DFT results

Within RPBE ΔSCF on r²SCAN+rVV10 geometries, a Br atom (bonded to 3 Cu of the surface) of adsorbed atomic Br on clean Cu(111) (θ = 1.14 nm⁻²) is found to have a core-level Br 3d5/2 binding energy (from the Fermi level, calibrated to one measured line) of 68.85 eV. Within harmonic transition-state theory on RPBE//rev-vdW-DF2, the SiH3SiHSiH3* → SiH3SiH* + SiH3* step on Si-terminated RhSi(011), MnP prototype, with b < a < c (remark: an adsorbate has partly split) is found to have a log10 of the forward rate constant in s⁻¹ (200 °C) of 9.4, a log10 of the forward rate constant in s⁻¹ (300 °C) of 10.2 and a log10 of the forward rate constant in s⁻¹ (400 °C) of 10.7.